Calculated properties

Formula & Case & Method & Remark & Result \\
\hline
otherwise H-terminated Ge$_{0.875}$Sn$_{0.125}$(001)-(2×1), coherently strained to Ge (−1.9% strain) & reaction SiH2Cl2(g) → SiH2Cl* + Cl* (dissociative adsorption) at the two atoms of one dimer (bare Ge and bare Ge), 2.56 nm² surface cell & rev-vdW-DF2//r2SCAN+rVV10 & r2SCAN+rVV10 missed its lab check on barriers; one random arrangement of the alloy & activation barrier (from the adsorbed state) 0.56 eV; transition-state energy (relative to the separated reactants) 0.15 eV; reverse barrier 1.35 eV; overall barrier (largest rise from any state to a later one) 0.56 eV \\
OH-terminated amorphous SiO$_{2}$ (4.1 OH nm⁻²) & etch step (*O)SiF3 + HF(g) + MeOH(g) → *OH + CH3OH(g) + SiF4(g) (HF breaking the last Si-O back bond, with MeOH as the proton's relay; once the site has reacted with 2 HF), Si site with initial Si-F bond lengths of 1.56, 1.57 and 1.57 Å and Si-O of 1.60 Å, cleavage of the 1.60 Å bond, 1.45 nm² surface cell & HSE06-D3(BJ)//r2SCAN+rVV10 with a CCSD(T) cluster correction & r2SCAN+rVV10 missed its lab check on barriers; a higher saddle may lie on the way; a lower path may exist; one patch of a glass that a learned potential made; one site of one small amorphous model; the saddle covers only a later part of the step; the surface is metastable, as it has a lower form & activation barrier (from the start of the path) 0.90 eV; transition-state energy (relative to the separated reactants) -0.28 eV \\
H-terminated diamond(100)-(2×1), one H per dimer atom & etch step (*C)2(*CH)CH + HF(g) → (*C)2(*CH)CF + H2(g) (HF replacing H), 1.01 nm² surface cell & HSE06-D3(BJ)//r2SCAN+rVV10 & r2SCAN+rVV10 missed its lab check on barriers & activation barrier (from the adsorbed state) 4.23 eV; transition-state energy (relative to the separated reactants) 4.09 eV; reverse barrier (from the adsorbed products) 3.34 eV; overall barrier (largest rise from any state to a later one, desorption included) 4.23 eV \\
Ge(110):H & reaction SiH3CH3(g) + H* → SiH2CH3* + H2(g) (exchange with a surface group; the two bonds swap partners) at a surface Ge atom, 1.36 nm² surface cell & rev-vdW-DF2//r2SCAN+rVV10 & not checked against measurements & activation barrier (from the adsorbed state) 2.13 eV; transition-state energy (relative to the separated reactants) 1.94 eV; reverse barrier (from the adsorbed products) 2.28 eV; overall barrier (largest rise from any state to a later one, desorption included) 2.13 eV \\
non-crystalline SrTiO$_{3}$ & reaction Ti-O + H2 → Ti-H + H-O of one molecule with one Ti-O bond, at one 1.98 Å bond of the attacked TiO5 unit, selected for low transition-state energy, the leaving O bound to 3 Ti and 1 Sr at 96°, 107° and 156° from the bond & rev-vdW-DF2 on r2SCAN+rVV10 geometries & barely checked against measurements; a learned potential made the glass; other bonds change too; probably about 0.2 eV too low, to judge by coupled cluster on molecules; the search is unsure in glasses with a metal; reducing the cations instead may be far more favourable; includes the molecule's move from another atom, where it may react more easily; the attacked bond doesn't fully break & activation barrier (from the molecule's lowest state beside the bond) 0.47 eV \\
clean AlN(10-10) surface & reaction N2H4(g) → NH2* + NH2* (dissociative adsorption; NH2 goes to the Al atom and NH2 to the N atom) at two top atoms that face each other across a trough (bare Al and bare N), 1.23 nm² supercell & RPBE//r2SCAN+rVV10 & r2SCAN+rVV10 missed its lab check on barriers & activation barrier (from the adsorbed state) 2.28 eV; transition-state energy (relative to the separated reactants) 0.47 eV; reverse barrier 1.90 eV \\
NH$_{2}$/NH-terminated β-Si$_{3}$N$_{4}$(0001) (6.0 NH$_{2}$/nm², 6.0 NH/nm²) & etch step (*N)2(*NH)Si(OCH3) + HF(g) + H2O(g) → (*N)2SiF(OCH3)···*NH2 + H2O(g) (HF adding across the Si-N back bond (to *NH), with H2O as the proton's relay), 1.50 nm² surface cell & rev-vdW-DF2//r2SCAN+rVV10 & r2SCAN+rVV10 missed its lab check on barriers & activation barrier (from the adsorbed state) 1.20 eV; overall barrier (largest rise from any state to a later one, desorption included) 1.59 eV \\
(2×1) dimer reconstruction of silicon (100) bearing one chemisorbed hydrogen atom on each dimer atom & reaction Si-H* + Ti(C5Me5)(OMe)3 → Si-Ti(C5Me5)(OMe)2* + MeOH (ligand exchange on a hydrogen-ended surface), 1.18 nm² supercell & rev-vdW-DF2//r2SCAN+rVV10 & not checked against measurements; the saddle may be that of another motion & activation barrier (from the adsorbed state) 1.15 eV; transition-state energy (relative to the separated reactants) 0.44 eV; reverse barrier (from the adsorbed products) 0.03 eV; overall barrier (largest rise from any state to a later one, desorption included) 1.26 eV \\
H-covered Si$_{0.5}$Ge$_{0.5}$(100) surface (2×1, 1 H on each dimer atom) & etch step (*Ge)(*Si)(*SiH)GeF + HF(g) → (*Ge)(*SiH)GeF2 + *SiH (HF breaking the Ge-Si back bond), reacting Ge (pre-reaction bonds Ge–F 1.77, Ge–Si 2.40/2.46, Ge–Ge 2.44 Å), 2.40 Å bond broken, 1.22 nm² slab cell & HSE06-D3(BJ)//r2SCAN+rVV10 with a ωB97M-V cluster correction & r2SCAN+rVV10 missed its lab check on barriers; one random arrangement of the alloy & activation barrier (from the adsorbed state) 2.10 eV; transition-state energy (relative to the separated reactants) 1.57 eV; reverse barrier 1.65 eV \\
TiN(111) where the next N layer is entirely NH & reaction N-TiBr3* + NH3 → N-TiBr2(NH2)* + HBr (co-reactant's ligand exchange; following N-H* + TiBr4 → N-TiBr3* + HBr; the grafted Ti is bonded to one N and two NH of the surface), 0.93 nm² surface cell & RPBE//r2SCAN+rVV10 & r2SCAN+rVV10 missed its lab check on barriers; a higher saddle may lie on the way; a lower path may exist & activation barrier (from the adsorbed state) 1.63 eV; transition-state energy (relative to the separated reactants) 1.32 eV; reverse barrier (from the adsorbed products) 0.18 eV; overall barrier (largest rise from any state to a later one, desorption included) 1.63 eV \\
W(110) with 0.9 F/nm² on the terrace & etch step *WOF2 + *F → WOF3(g) (the W is an adatom, and takes F from the terrace), 1.13 nm² surface cell & rev-vdW-DF2//r2SCAN+rVV10 & not checked against measurements; the saddle may be that of another motion & activation barrier 0.65 eV; reverse barrier (from the adsorbed products) 0.31 eV \\
surface-fluorinated monoclinic ZrO$_{2}$(-111) (F coverage: 18.0 atoms/nm²) & ligand transfer F* + SiCl3(CH3) → Cl* + SiFCl2(CH3), which hands Cl to a top Zr atom (originally bonded to 5 F and 3 O), 1.33 nm² surface cell & r2SCAN+rVV10 & this method missed its lab check on barriers; a higher saddle may lie on the way; the starting site has a lower form; the surface is metastable, as it has a lower form & activation barrier (from the adsorbed state) 0.83 eV; transition-state energy (relative to the separated reactants) 0.31 eV; reverse barrier (from the adsorbed products) 0.58 eV; overall barrier (largest rise from any state to a later one, desorption included) 0.83 eV \\
bare Si(001)-2×1 surface with one As atom buried just below the reaction site & reaction SiH2Cl2(g) → SiHCl2* + H* (dissociative adsorption) at the two atoms of one dimer (bare Si and bare Si), 2.36 nm² surface cell & r2SCAN+rVV10 & this method missed its lab check on barriers & activation barrier (from the adsorbed state) 0.34 eV; overall barrier (largest rise from any state to a later one) 0.34 eV \\
non-crystalline HfAl$_{2}$O$_{5}$ & reaction Hf-O + H2 → Hf-H + H-O of one molecule with one Hf-O bond, at one 2.09 Å bond chosen for a low-lying TS, where the attacked Hf has 6 O neighbors and the leaving O has 2 Al and 1 Hf, at 99° and 111° to the bond & r2SCAN on r2SCAN+rVV10 geometries & barely checked against measurements; a learned potential made the glass; other bonds change too; probably about 0.2 eV too low, to judge by coupled cluster on molecules; the search is unsure in glasses with a metal; includes the molecule's move from another atom, where it may react more easily; the attacked bond doesn't fully break & activation barrier (from the molecule's lowest state beside the bond) 0.54 eV \\
adsorbate-free InP(111)A in its (2×2) phase & reaction AsH3(g) → AsH2* + H* (dissociative adsorption; AsH2 goes to the In atom and H to the P atom) at two bonded surface atoms (bare In and bare P), 1.80 nm² surface cell & rev-vdW-DF2//r2SCAN+rVV10 & r2SCAN+rVV10 missed its lab check on barriers & activation barrier (from the adsorbed state) 0.84 eV; transition-state energy (relative to the separated reactants) 0.54 eV; reverse barrier 1.24 eV \\
hydroxylated wurtzite ZnO(0001) with 5.6 bridging OH/nm² & reaction O-GaMe2* + H2O → O-GaMe(OH)* + CH4 (co-reactant's ligand exchange; following O-H* + GaMe3 → O-GaMe2* + CH4; the grafted Ga is bonded to one O and one OH of the surface), 1.08 nm² surface cell & ωB97M-V//r2SCAN+rVV10 & r2SCAN+rVV10 missed its lab check on barriers; the barrier may be largely the molecule's release from another site; the polar slab has an unscreened field & activation barrier (largest rise from a minimum to a saddle) 1.28 eV; transition-state energy (relative to the separated reactants) 0.14 eV; reverse barrier (largest rise from a minimum to a saddle) 1.65 eV \\